First-principles data

With LDA, we obtain for Ca2ZnAuN [P4/mmm] a calculated energy gap of 0.00 eV.
Calculations on ScRhCuSi$_{2}$ [I$\bar{4}$m2] with HSE12 yield a calculated energy gap of 0.00 eV.
Calculations on MnZn$_{12}$ [Im$\bar{3}$] (lattice fixed to that of MnAl$_{12}$) with HSE06 yield a calculated energy gap of 0.00 eV.
With v2-sregTM, we obtain for Mo$_{2}$RuRh$_{3}$Si$_{2}$ [I4mm] (uniaxial [110] strain of -1.6%) a calculated energy gap of 0.00 eV.
Calculations on AuAlS2 [P2/c] (+2.25% uniaxial strain along [001]) with N12 yield a calculated energy gap of 0.93 eV.
Calculations on MoPt$_{3}$ [P6$_{3}$/mmc] with rSCAN yield a calculated energy gap of 0.00 eV.
With GW (G₀W₀@HSE06), we obtain for GeZr$_{2}$TiO$_{8}$ [Cmm2] (lattice fixed to that of HfZr$_{2}$TiO$_{8}$) a calculated energy gap of 4.06 eV.
Calculations on Sc$_{3}$HfCu$_{2}$ [P4/mmm] with HSE06 yield a calculated energy gap of 0.00 eV.